Bi$_2$NiY$_2$ (01$\bar{1}$8) [R3m, #160], no spin
functional: r2SCAN+rVV10
surface energy: 1.03 J/m2

Y$_4$Ba$_3$O$_9$ (01$\bar{1}$2) [R32, #155]
functional: r2SCAN
surface energy: 0.91 J/m2